Within optB88-vdW//rev-vdW-DF2, the reaction Mo(C6H6)2* → Mo(cyclo[CCHCHCHCHCH])(C6H6)* + H* on Mo(110) precovered with 11.4 O per nm² (1.75 nm² surface supercell) (remark: the same calculation in rev-vdW-DF2 missed its lab check on clean surfaces' barriers; includes a transfer of charge that depends on the cell, and is probably overstated; the layer has a lower arrangement that the search missed; the barrier may be too high, as the path starts above the reactants' lowest state; the layer rearranges into a higher form than its reference, and a lower one may exist) is found to have an activation barrier from the adsorbed reactant of 1.41 eV.